Within r2SCAN meta-GGA, B$_{5}$N$_{2}$Sb$_{3}$ (#8) is found to have an energy of formation of 0.58 eV per atom.
Within PET-OMAD-S (machine-learned potential), Rb$_{2}$HfClBr$_{5}$ (#107) is found to have an energy of formation of -1.81 eV per atom.
Ta$_{3}$Pb$_{3}$C$_{4}$Ge$_{2}$ (#25) was studied in PET-OMAD-S (machine-learned potential), where its energy of formation equals 0.97 eV per atom.
Within PET-OMat-S (machine-learned potential), MnIrCoAl (P4/nmm) is found to have an energy of formation of -0.45 eV per atom.
Within DFT (PBEsol), CoAu$_{2}$CuSn$_{2}$ (#12) is found to have an energy of formation of -0.05 eV per atom.
In$_{2}$Fe$_{2}$SbTe$_{3}$ (#44) was studied in PET-OMat-S (machine-learned potential), where its energy of formation equals 0.12 eV per atom.
Within HSE06 hybrid DFT, ScIrNiGa (#186) (remark: doubtful: it includes the strain energy of another functional's geometry) is found to have an energy of formation of -0.72 eV per atom.
Within PET-MAD-S 1.6 (machine-learned potential), ZrTi$_{6}$Sn$_{4}$ (#166) is found to have an energy of formation of -0.45 eV per atom.